DFT results

crystal; space group; system; method; remark; result
aqueous cleavage of the Si-C bond of Si(OH)2F-CH2SiH3 (a cluster model of SiC or SiCO) by water (helped by NH3); -; extra explicit waters: 3, etchant: 1 M, mechanism: associative; r2SCAN-D4/SMD//B3LYP-D4; this method missed its lab check; "ΔG_RC relative to isolated reactants (T = 25 °C) 3.3 kJ mol⁻¹; ΔG‡(TS1) vs. separated reactants (Si–O formation + H transfer, 25 °C) 38.4 kJ mol⁻¹; free energy ΔG of the reaction intermediate referenced to infinitely separated reactants (adduct, 25 °C) 23.3 kJ mol⁻¹; Gibbs free energy of TS2 (Si–C bond cleavage with H transfer) relative to the separated reactants at 25 °C 116.1 kJ mol⁻¹; relative Gibbs energy of the post-reaction complex (25 °C, separated reactants as zero) -82.3 kJ mol⁻¹"
a-InGaZnO4 (low density, 5.24 g/cc); -; O atom (neighbours Zn at 2.03 Å (which has 4 O), Ga at 2.13 Å (5 O), In at 2.23 Å (6 O), In at 2.29 Å (6 O)), defect-free, melt-quenched sample 5, broadened by 1 eV, energy scale aligned to the experimental peak of ZnO; LAK with a full core hole on r2SCAN geometries; "not checked against measurements; a learned potential made the glass"; "oxygen K-edge photoabsorption cross section at peak 1 of 2 1.13 Mb; absolute height of the 2nd of 2 peaks in the oxygen K-edge absorption spectrum 0.80 Mb"
AlH(CH3) on Al/Ni-terminated NiAl(110) in the presence of preadsorbed nickel (22.4 × 10¹⁴ atoms/cm²); -; 0.94 nm² of surface per periodic cell; optB88-vdW//rev-vdW-DF2; "the same calculation in rev-vdW-DF2 missed its lab check on clean surfaces; an adsorbed state may be short-lived"; "energy of formation from Al(s) and CH4(g) -1.36 eV; adsorption energy relative to that on the clean surface (positive = destabilized) -0.82 eV"
zinc-blende SiGe; F-43m; Ni on Si's site, an ordered alloy, charge -2, spin 1, about C3v symmetry, nucleus: Si with 4 Ge at 2.40 Å, 7.84 Å from the atom with the most spin, mean of 6 alike; DD-PBE0 on HSE06 geometries; -; spin-up minus spin-down electron count in the atom's Voronoi cell 0.012 electrons
(0001) surface of β-Si3N4 covered with 6.0 F/nm² and 6.0 NH/nm²; -; "top Si atom (originally bonded to 3 N and 1 F) carrying 1 Me2amd (the surface has 1 F fewer; Me2amd = N,N'-dimethylacetamidinate), simulation cell with a 1.50 nm² cross-section parallel to the surface"; r2SCAN+rVV10; -; "Bader partial charge on the silicon atom 3.21 e; total Bader charge of the ligands -0.74 e; Si atom outward displacement 0.10 Å; shortest silicon–surface bond length 1.70 Å; number of surface atoms still bonded to the Si atom 3"
c-In2O3; -; N–Zn defect pair (N_O–Zn_In), charge +2, spin 1, on the In site with 6 O at a mean 2.19 Å, about C1 symmetry, nucleus: O with 4 In at 2.15 to 2.24 Å, 2.98 Å from the atom with the most spin; HSE06 hybrid DFT; -; "smallest-magnitude principal value of the ¹⁷O hyperfine tensor -1.57 MHz; ¹⁷O HFC principal value A_ii (second largest in magnitude) -2.46 MHz; largest-magnitude principal value of the ¹⁷O hyperfine tensor -7.21 MHz; core contribution to the ¹⁷O Fermi contact term 1.64 MHz"
4H-SiC; -; interstitial Pt, 4H, charge state -1, S = 1/2, approximately C1 symmetry; r2SCAN on HSE06 geometries; -; "summed spin population Σρ(C) 0.39 electrons; summed spin population Σρ(Pt) 0.00 electrons; summed spin population Σρ(Si) 0.61 electrons"
alpha-Al2O3; R-3c; Si on Al's site next to Zn on Al's site, charge -1, spin 1/2, about C1 symmetry, nucleus: Si with 3 O at 1.68 to 1.74 Å, part of the defect and with the most spin; PBEsol on HSE06 geometries; "this charge is never the stable one; the isotropic part lacks core polarization"; "isotropic HFCC of ²⁹Si -2272 MHz; axial spin-dipolar term b of the ²⁹Si A-tensor (A∥ = a_iso + 2b) -37.3 MHz"
amorphous In-Ga-Zn-O (In:Ga:Zn = 5:1:3); -; O atom (bonded to 1 In, 1 Ga and 1 Zn at 1.82 to 2.17 Å) (the lower in coupling of 2 such), pristine structure from quench run 6; HSE06 on r2SCAN geometries; "such values missed their lab check; a learned potential made the glass"; ¹⁷O quadrupole coupling constant (C_Q) 5.63 MHz
hexagonal Ti5Si3; P6_3/mcm; vacancy-assisted Fe migration, substitutional on the Ti site, paired with V_Ti; r2SCAN meta-GGA; "not checked against measurements; a lower path may be missing; activation energies built on it missed their lab check"; "migration energy along [001] 2.71 eV; E_m (3D), upper bound 3.30 eV; highest saddle-point energy for solute jumps, relative to the most stable solute–vacancy pair 2.52 eV"
a free-standing (10-10) film of 6 cation layers cut from wurtzite (P63mc) AlN; -; 3×2 cell, bare, doped with 1 Ga for Al per 92 Å² cell, dopants in the outermost cation layer; one-shot HSE06 on r2SCAN+rVV10 orbitals and geometries; the same calculation in r2SCAN+rVV10 missed its lab check; ΔE_seg(Ga) relative to the middle of the film, < 0 if favorable -0.361 eV per Ga
reaction Rh(acac)(cod)* → Rh(CH3C(O)CHC(CH2)O)(cod)* + H* on Rh(211) precovered with 5.6 CH3 per nm²; -; 1.78 nm² cell, acac: acetylacetonate, cod: 1,5-cyclooctadiene; optB88-vdW//rev-vdW-DF2; "the same calculation in rev-vdW-DF2 missed its lab check on clean surfaces' barriers; the clean surface was searched harder than the layer; it binds differently on the clean surface"; coverage-induced shift of the transition-state energy from its clean-surface value, both relative to the gas phase 2.80 eV